Computed values

crystal	space group	system	functional	remark	result
Cs1 Li1 O1	P6_3/mmc, hexagonal	-	MACE-MPA-0 (machine-learned potential)	-	modulus of rigidity (Hill average) 20.38 GPa; VRH Young's modulus 51.47 GPa; C11 70.77 GPa; C12 27.84 GPa; C13 11.74 GPa; C33 81.23 GPa
Hf1 O5 W1	C2/m, monoclinic	Cm ordering, 86% unlike pairs	PET-OMat-S (machine-learned potential)	-	modulus of rigidity (Hill average) 70.08 GPa; VRH Young's modulus 187.2 GPa; maximum zone-centre phonon frequency ω_max of the modelled cell 941.9 cm-1; relative energy vs. Pm ordering -73.70 meV/atom
TaHf2C3	Immm	-	PET-OMat-S (machine-learned potential)	-	modulus of rigidity (Hill average) 185.8 GPa; VRH Young's modulus 449.2 GPa
Ce1 La1 Zn4	Imm2, orthorhombic	-	MACE-MPA-0 (machine-learned potential)	-	modulus of rigidity (Hill average) 19.82 GPa; VRH Young's modulus 52.26 GPa
RuRhGa2	Fm-3m	on the lattice of RuCoGa2	PET-OMAD-S (machine-learned potential)	-	modulus of rigidity (Hill average) 123.3 GPa; VRH Young's modulus 323.4 GPa; C11 429.9 GPa; C12 213.1 GPa; C44 134.4 GPa; VRH Poisson's ratio 0.311
Al1 In3 Sb4	P3m1, trigonal	-	GGA-PBEsol	doubtful	modulus of rigidity (Hill average) 19.35 GPa; VRH Young's modulus 50.23 GPa; C11 70.81 GPa; C12 34.56 GPa; C13 20.25 GPa; C33 81.54 GPa
C1 Si6 Sn1	R3m, rhombohedral	-	GFN1-xTB (tight binding)	-	modulus of rigidity (Hill average) 31.32 GPa; VRH Young's modulus 84.87 GPa; C11 142.8 GPa; C12 67.63 GPa; C13 74.91 GPa; C33 160.2 GPa
Cu2MgSiO4	P-3m1	-	MACE-MPA-0 (machine-learned potential)	-	modulus of rigidity (Hill average) 51.94 GPa; VRH Young's modulus 138.3 GPa; C11 197.3 GPa; C12 83.01 GPa; C13 99.01 GPa; C33 303.2 GPa